r²SCAN run on Pa2PbC (P4/nmm) finished: theoretical density = 12.54 g/cm^3, decomposition energy ΔEd (compound minus competing phases) = 184 meV atom⁻¹, atomisation energy per atom = 6.00 eV/atom, total DOS at the Fermi energy = 1.12 per eV per atom
r2SCAN+rVV10 run on KNaSb2Se4 (P-1), (010)-oriented surface finished: ionization potential (IP) = 4.65 eV